Computed values

In2Sn7 (P-31m) by r2SCAN meta-GGA => R(450 nm) 85 %, R(550 nm) 86 %, R(633 nm) 85 %, R(650 nm) 84 %
HfRu2Zn (P4/mmm) by r2SCAN meta-GGA => R(450 nm) 45 %, R(550 nm) 35 %, R(633 nm) 39 %, R(650 nm) 41 %